## Ti2Ni2Ir2ZnAl [P-4m2], (100) surface, ending in TiNiIrAl over TiNiIrZn
r2SCAN results
work function: 4.50 eV